formula, symmetry, functional, result
TiV2O6, Fdd2, r2SCAN+U, density 4.07 g/cm3; energy relative to competing phases 39 meV/atom
AlF8Sb, "C2/c, monoclinic", r²SCAN, net spin moment 0.00 Bohr magnetons per atom
Mn2BeSi3, P4mm, r²SCAN, modulus of elasticity in shear 188 GPa; E-modulus 438 GPa
Hg2Ni2O7, "Fd-3m, cubic", r²SCAN, maximum magnetic moment on an individual atom 0.38 μB; μ_0M 0.20 T; magnitude of the spin polarisation of the Fermi-level density of states 97 %; FM stabilisation energy against the most favourable competing order 15 meV per magnetic atom
O5Sr3V, "P1, triclinic", r2SCAN+U, density 5.10 g/cm3; energy relative to competing phases 11 meV/atom
La3N4Zr, "R-3m, rhombohedral", r²SCAN, E_form -1.58 eV per atom
CuReN2, P63/mmc, r²SCAN, E_form -0.17 eV per atom
Cd4GeTe6, "Cc, monoclinic", HSE06+D3, theoretical minimum direct energy gap 0.66 eV; theoretical fundamental gap including spin–orbit effects 0.46 eV; density 6.26 g/cm3; energy relative to competing phases 30 meV/atom